Computed values

Task: estimate the r2SCAN+rVV10 result for tBuNH2 adsorbed on TiN(111), with a full layer of NH in the places of the next N (coverage 1.08 per nm², intact) (remark: an idealized termination).
Answer: distortion energy of the surface on adsorption 0.04 eV, molecular deformation energy on adsorption 0.00 eV, interaction energy between the deformed adsorbate and the deformed surface -0.52 eV and non-local dispersion part of the adsorption energy -0.32 eV

Q: What does RPBE//r2SCAN+rVV10 give for the reaction AsH3(g) → AsH2* + H* (dissociative adsorption) at the two atoms of one dimer (bare Si and bare Si) on clean Si(001)-2×1 (2.36 nm² cell) (remark: not checked against measurements)?
A: The ΔE$_{ads}$ before reaction (negative if bound) is -0.43 eV and the E(product) − E(separated reactants) is -1.87 eV.

Q: What does DFT-PBEsol give for cobalt-doped ZrO$_{2}$, monoclinic P21/c polymorph, 6.25% cation-site substitution, 3.12% of O sites vacant as compensation (cell and ions relaxed to zero stress, single Zr$_{30}$Co$_{2}$O$_{62}$ SQS cell) (remark: not checked against measurements)?
A: The relative energy with respect to the ferroelectric Pca2_1 phase is -56.3 meV per formula unit.

Q: What does LAK on r2SCAN geometries give for an In atom (with a share of the trapped electrons; neighbours O at 2.11, 2.13 and 2.21 Å; nearest metal Zn at 2.53 Å; 1.99 Å from the defect) at an O vacancy (charge 0; the missing O was bonded to 1 In and 2 Zn; nearest metals In at 2.0 Å, Zn at 2.2 Å, Zn at 2.6 Å, Ga at 3.1 Å and Ga at 3.3 Å) in a-InGaZnO$_{4}$ at a low density of 4.75 g/cm³ (remark: such values missed their lab check, which had only other elements; a learned potential made the glass; includes a lasting rearrangement of the glass; the sign means little, as η is near 1)?
A: The C_Q(¹¹⁵In) is -436 MHz and the EFG asymmetry parameter η is 0.90.